Calculated properties

1. tetragonal (P4mm) PbTiO3(001) sandwiched between SrO-terminated SrRuO3(001) electrodes under short-circuit conditions, 17-cation-plane film, TiO2 termination, cubic perovskite SrRuO3 electrodes coherently strained to the film, sharp single-domain model, top terminal cation plane fully Nb-substituted, polarization down, planes numbered from the top (the interface P points away from): r2SCAN+rVV10 (remark: not checked against measurements) out-of-plane component of the cation–anion relative polar displacement for cation layer 7 0.31 Å, out-of-plane component of the cation–anion relative polar displacement for cation layer 8 0.41 Å, out-of-plane component of the cation–anion relative polar displacement for cation layer 9 0.31 Å, out-of-plane component of the cation–anion relative polar displacement for cation layer 10 0.41 Å, out-of-plane component of the cation–anion relative polar displacement for cation layer 11 0.30 Å, out-of-plane component of the cation–anion relative polar displacement for cation layer 12 0.40 Å
2. a shorted capacitor of wurtzite Al0.67Sc0.33N (0001) between W(110) electrodes, 8 cation planes thick, ordered alloy with zigzag chains of the rarer cation, bcc W strained to fit the film, abrupt single-domain model, with 1/3 N added for each outermost cation at its top interface, polarized toward the top interface, planes counted from the interface that the polarization points away from: r2SCAN+rVV10 (remark: not checked against measurements) out-of-plane component of the cation–anion relative polar displacement for cation layer 7 0.51 Å, out-of-plane component of the cation–anion relative polar displacement for cation layer 8 0.56 Å
3. wurtzite AlN(0001) slab between two MoSi2(110) contacts held at equal potential, 8 cation planes thick, tetragonal MoSi2 strained to fit the film, abrupt single-domain model, polarized from bottom to top, with one N vacancy in the outermost layer at the top interface, one per 75 Å², neutral cell, planes counted from the interface that the polarization points away from: r2SCAN+rVV10 (remark: not checked against measurements; an electrode reconstructed) out-of-plane component of the cation–anion relative polar displacement for cation layer 7 0.59 Å, out-of-plane component of the cation–anion relative polar displacement for cation layer 8 0.65 Å
4. wurtzite Zn0.67Mg0.33O(0001) capacitor with short-circuited Cu(111) electrodes, single-domain ordered alloy film of 8 cation planes, less abundant cation in zigzag chains, atomically sharp contacts to fcc copper strained to the film, first plane at the interface P points away from: r2SCAN+rVV10 (remark: not checked against measurements) out-of-plane component of the cation–anion relative polar displacement for cation layer 7 0.62 Å, out-of-plane component of the cation–anion relative polar displacement for cation layer 8 0.68 Å
5. wurtzite ZnO(0001) capacitor with short-circuited W(110) electrodes, 8 cation planes thick, bcc W strained to fit the film, single domain, planes counted from the interface that the polarization points away from: r2SCAN+rVV10 (remark: not checked against measurements; an interface reacted) out-of-plane component of the cation–anion relative polar displacement for cation layer 7 0.61 Å, out-of-plane component of the cation–anion relative polar displacement for cation layer 8 0.10 Å
6. wurtzite Al0.67Sc0.33N(0001) capacitor with short-circuited Al(111) electrodes, 8 cation planes thick, ordered alloy with zigzag chains of the rarer cation, fcc Al strained to fit the film, abrupt single-domain model, polarized from bottom to top, with one N vacancy in the layer of cation plane 5 from the bottom, one per 55 Å², neutral cell, planes counted from the interface that the polarization points away from: r2SCAN+rVV10 (remark: not checked against measurements; an electrode reconstructed) out-of-plane component of the cation–anion relative polar displacement for cation layer 7 0.55 Å, out-of-plane component of the cation–anion relative polar displacement for cation layer 8 0.59 Å
7. a shorted capacitor of wurtzite Zn0.67Mg0.33O (0001) between N-ended VN(111) electrodes, 8 cation planes thick, ordered alloy with zigzag chains of the rarer cation, rock-salt VN strained to fit the film, abrupt single-domain model, planes counted from the interface that the polarization points away from: r2SCAN+rVV10 (remark: not checked against measurements; an electrode reconstructed) out-of-plane component of the cation–anion relative polar displacement for cation layer 7 0.61 Å, out-of-plane component of the cation–anion relative polar displacement for cation layer 8 0.66 Å
8. Ru(0001)/w-AlN(0001)/Ru(0001) junction in short circuit, 8 cation planes thick, hcp Ru strained to fit the film, abrupt single-domain model, with 2/3 N added for each outermost cation at its top interface, polarized away from the top interface, planes counted from the interface that the polarization points away from: r2SCAN+rVV10 (remark: not checked against measurements) out-of-plane component of the cation–anion relative polar displacement for cation layer 7 0.61 Å, out-of-plane component of the cation–anion relative polar displacement for cation layer 8 0.65 Å